compound, space group, functional, average electron effective mass [m₀]
KZrNO5, No. 15, PBEsol, 0.97
MgSrNF, No. 160, r²SCAN, 0.38
Ga5Al2PAs6, No. 160, TM, 0.09
magnesium cadmium aluminum oxide MgCdAl4O8, No. 216, PBEsol+D4, 0.34
Sb4O2S2TeSe, Cm, r2SCAN+D3(BJ)-ATM, 0.29
Ti2Si3C5, No. 119, r2SCAN+rVV10, 0.45
MgLu2SiO6, No. 87, r²SCAN, 0.71
cesium sodium magnesium oxide CsNaMgO2, No. 15, r2SCAN+D3(BJ)-ATM, 0.35
ZnIn2SnN4, I-42m, mBJ, 0.11
PbAlBHfSe6, No. 146, PBEsol, 0.31
BaLaCuS3, Cmcm, PBEsol, 0.71
InGaAlAs3, Cm, r²SCAN, 0.07